{"compound": "α-cristobalite SiO2(101) surface with 4.9 single silanol groups/nm²", "system": "reaction O-AlMeCl* + N2O → O-AlCl(OMe)* + N2 (oxidant's insertion; following O-H* + AlMe2Cl → O-AlMeCl* + CH4; the grafted Al is bonded to one O and one OH of the surface), 1.63 nm² supercell", "method": "transition-state theory on HSE06-D3(BJ)//r2SCAN+rVV10", "remark": "not checked against measurements", "log_10 r for barrier crossing from the gas phase (r in s⁻¹ per unoccupied site, p = 1 Torr, T = 100 °C)": -21.0, "log_10 r for barrier crossing from the gas phase (r in s⁻¹ per unoccupied site, p = 1 Torr, T = 200 °C)": -16.0, "log_10 r for barrier crossing from the gas phase (r in s⁻¹ per unoccupied site, p = 1 Torr, T = 300 °C)": -12.7, "log_10 r for barrier crossing from the gas phase (r in s⁻¹ per unoccupied site, p = 1 Torr, T = 400 °C)": -10.4, "base-10 logarithm of the forward reaction rate constant (s⁻¹) from the adsorbed complex at 100 °C": -14.2, "base-10 logarithm of the forward reaction rate constant (s⁻¹) from the adsorbed complex at 200 °C": -8.5}